[r²SCAN] Sc6CoO12 in R-3 (remark: without LO-TO splitting): highest phonon wavenumber at q = 0 (without LO–TO splitting) = 682 1/cm
[r²SCAN] monoclinic Fe2Cu4SiGeS8 in Pm, monoclinic (remark: without LO-TO splitting): highest phonon wavenumber at q = 0 (without LO–TO splitting) = 496 1/cm
[MACE-MPA-0 (machine-learned potential)] stannite-type CZGSe (remark: without LO-TO splitting): highest phonon wavenumber at q = 0 (without LO–TO splitting) = 243 1/cm
[GGA-PBEsol] cubic AlYF6 in Fm-3m, cubic, using the YGaF6 cell parameters (remark: without LO-TO splitting): highest phonon wavenumber at q = 0 (without LO–TO splitting) = 585 1/cm
[PET-OMat-S+D3(BJ) (machine-learned potential)] bismuthinite (bismuth trisulfide), shear strain of +3.6% between the [010] and [100] directions (remark: without LO-TO splitting): highest phonon wavenumber at q = 0 (without LO–TO splitting) = 296 1/cm
[GGA-PBEsol] orthorhombic Ge2N2O in Cmc2_1, orthorhombic, biaxially strained by +0.8% in the (001) plane (remark: without LO-TO splitting): highest phonon wavenumber at q = 0 (without LO–TO splitting) = 877 1/cm
[HISS] orthorhombic Zn3MgSe3Te in Pmm2, orthorhombic (remark: without LO-TO splitting): highest phonon wavenumber at q = 0 (without LO–TO splitting) = 324 1/cm
[GGA-PBEsol] monoclinic CuCrTe4 in P2/m, monoclinic, biaxially strained by -1.5% in the (100) plane (remark: without LO-TO splitting): highest phonon wavenumber at q = 0 (without LO–TO splitting) = 255 1/cm
[PET-OMAD-S (machine-learned potential)] orthorhombic AlGa3P3N in Amm2, orthorhombic (remark: without LO-TO splitting): highest phonon wavenumber at q = 0 (without LO–TO splitting) = 457 1/cm
[r²SCAN] Al5P2AsSb2 in I-4m2 (remark: without LO-TO splitting): highest phonon wavenumber at q = 0 (without LO–TO splitting) = 425 1/cm
[Stillinger-Weber (force field)] trigonal Hg8Se5Te3 in P3m1, trigonal (remark: without LO-TO splitting): highest phonon wavenumber at q = 0 (without LO–TO splitting) = 210 1/cm
[GGA-PBEsol] tetragonal AlCaBa2 in P4mm, tetragonal (remark: without LO-TO splitting): highest phonon wavenumber at q = 0 (without LO–TO splitting) = 202 1/cm
[MACE-MPA-0 (machine-learned potential)] tetragonal Pd3Sc2Mg in P4/mmm, tetragonal, P = 5 GPa (remark: without LO-TO splitting): highest phonon wavenumber at q = 0 (without LO–TO splitting) = 291 1/cm
[HSE] L12 Ru3Nb, +2% strain along [001], no Poisson relaxation (remark: without LO-TO splitting): highest phonon wavenumber at q = 0 (without LO–TO splitting) = 190 1/cm
[HSE] cubic Al8Au3Ni in Pm-3m, cubic (remark: doubtful; without LO-TO splitting): highest phonon wavenumber at q = 0 (without LO–TO splitting) = 319 1/cm
[HISS] cubic RuRh3 in Pm-3m, cubic, using the Rh3Co cell parameters (remark: without LO-TO splitting): highest phonon wavenumber at q = 0 (without LO–TO splitting) = 204 1/cm